Computed values

When the etch step (*Si)GeCl3 + Cl(g) → *Si• + GeCl4(g) (Cl• breaking the last Ge-Si back bond, from the Ge side; once the site has reacted with 2 Cl2) on Si0.5Ge0.5(100)-(2×1), with one Cl on each dimer atom (one Ge at the site coordinated before the step to Cl at 2.17, 2.18 and 2.19 Å and Si at 2.53 Å, 1.22 nm² simulation cell) is calculated with r2SCAN+rVV10 (remark: includes the strain of a crowded layer; one random arrangement of the alloy), the Ge-Cl distance at the transition state (a bond that the reaction forms) is 2.93 Å, the Ge-Si distance at the transition state (a bond that the reaction breaks) is 2.63 Å and the lower bound on the transition state's imaginary frequency is 163 cm-1.